First-principles data

Q: What does HSE06 hybrid DFT give for an intact Si–O bond close to the SiO2/polar-face 4H-SiC interface in model 3 (0.2 Å into the amorphous SiO2 from interface 1, the Si face, (0001), of 4H-SiC against SiO2, total charge 0, reaction: Si-O + H2O → Si-OH + H-O) (remark: one path at one site in one model; an end point may not be fully relaxed; not checked against measurements)?
A: The energy change from the isolated neutral site and gaseous H2O to the initial state is 0.00 eV and the energy change from the isolated neutral site and gaseous H2O to the final state is -0.23 eV.

Task: estimate the RPBE result for V_O defect in the interface region of a-Al2O3 on a-SiO2 (6.1 Å into the amorphous SiO2 from interface 1, total charge 0, reaction: among the atoms of Si-Si + H2O, a step that breaks O-H and forms Si-H) (remark: one path at one site in one model; may include a change elsewhere in the stack; the start is hardly a minimum; not checked against measurements).
Answer: energy change from the isolated neutral site and gaseous H2O to the initial state -0.03 eV